{"formula": "amorphous InGaZnO4 of low density (4.75 g/cm³)", "case": "Ga atom (neighbours O at 1.83, 1.83, 1.84 and 1.86 Å; nearest metal In at 2.98 Å; 3.48 Å from the defect) at interstitial H (charge 0; as H on metal; nearest metals Zn at 1.6 Å, Ga at 3.5 Å, Ga at 4.1 Å, Ga at 4.2 Å and In at 4.4 Å)", "xc": "LAK on r²SCAN geometries", "remark": "a learned potential made the glass; this form is never the stable one in HSE06", "s-orbital spin population in the atom's PAW sphere [electrons]": -0.002, "p component of the local spin magnetization in the PAW sphere [electrons]": -0.002, "on-site d spin population (PAW sphere) [electrons]": 0.003}